Q: What does PET-OMAD-S (machine-learned potential) give for Al4AsP3 (space group Pm)?
A: The modulus of rigidity (Hill average) is 34.95 GPa, the aggregate Young's modulus Y (VRH) is 90.03 GPa, the maximum zone-centre phonon frequency ω_max of the modelled cell is 436.9 cm^-1, the E_mix (ref. AlP and AlAs, both R-3m) is 10.95 meV atom⁻¹, the Poisson's ratio (Hill) is 0.288 and the estimated Vickers hardness (empirical correlation) is 5.278 GPa.